DFT results

We ran HSE06-D3//r²SCAN+rVV10 on H$_2$O on the diamond (100) (2×1) reconstructed surface with each dimer atom capped by one H (coverage 0.99 per nm², intact) (remark: not checked against measurements) and found that its E$_{slab}$+ads − E$_{slab}$ − E$_{ads}$,free is -0.13 eV.
We ran RPBE-D3//r²SCAN+rVV10 on GaMe3 adsorbed on bare amorphous InGaZnO4 (coverage 0.86 per nm², intact) (remark: not checked against measurements; one small patch, and a learned potential made the glass; at best metastable, as a reacted form is lower in r2SCAN+rVV10) and found that its E$_{slab}$+ads − E$_{slab}$ − E$_{ads}$,free is -1.21 eV.
We ran HSE06-D3//r²SCAN+rVV10 on BCl$_3$ on the hydroxylated ($\bar{1}$11) facet of monoclinic-phase ZrO$_2$ bearing 4.5 bridging OH nm⁻² (coverage 0.75 per nm², intact) (remark: not checked against measurements; a bond of the surface opens) and found that its E$_{slab}$+ads − E$_{slab}$ − E$_{ads}$,free is -2.87 eV.
When Si$_2$H$_6$ on a free-standing MoS$_2$ monolayer (coverage 0.72 per nm², intact) is calculated with r²SCAN+rVV10 (remark: not checked against measurements), the E$_{slab}$+ads − E$_{slab}$ − E$_{ads}$,free is -0.27 eV.
We ran RPBE on OH adsorbed on bare Co(0001) (coverage 1.19 per nm², intact) (remark: the same calculation in r2SCAN+rVV10 missed its lab check) and found that its E$_{slab}$+ads − E$_{slab}$ − E$_{ads}$,free is -3.04 eV.
When Me2O adsorbed on α-cristobalite SiO2(101) with 4.9 single silanols per nm² (coverage 0.61 per nm², intact) is calculated with ωB97M-V//r²SCAN+rVV10 (remark: the same calculation in r2SCAN+rVV10 missed its lab check), the E$_{slab}$+ads − E$_{slab}$ − E$_{ads}$,free is -0.66 eV.
When BI$_3$ adsorbed on B-precovered Mo(110) with 23.2 B atoms per nm² (1.12 nm² cell) is calculated with RPBE//rev-vdW-DF2 (remark: the same calculation in rev-vdW-DF2 missed its lab check on clean surfaces; an adsorbed state may be short-lived), the chemisorption or physisorption energy (negative if bound) is -0.19 eV.
When Al(N(CH$_3$)$_2$)2Br* on Al-terminated Al$_3$Ta(110) is calculated with r²SCAN+rVV10//rev-vdW-DF2 (remark: the same calculation in rev-vdW-DF2 missed its lab check), the chemisorption or physisorption energy (negative if bound) is -3.35 eV and the formation energy (reference states: Al(s), HBr(g), CH$_4$(g), NH$_3$(g), H$_2$(g)) is -0.71 eV.